{"compound": "hydroxylated α-cristobalite SiO2(101) (single silanols, 4.9 OH/nm²)", "system": "band of the skeletal bend at N bonded to two C and Hf (mixed with the Hf-N stretch of N bonded to two C and Hf; one mode per cell) at the reacting site after the step Hf-O-H* + Hf(NMe2)4 → Hf-O-Hf(NMe2)3* + HNMe2 (earlier: HfCl4 binds at O-H and loses Cl as HCl, then H2O replaces the grafted group's Cl with OH, releasing HCl (three times)), 1.6 nm² supercell", "method": "rev-vdW-DF2", "remark": "not checked against measurements; the product may have lower forms", "IR intensity per cell with the field normal to the surface [km/mol]": 0.5}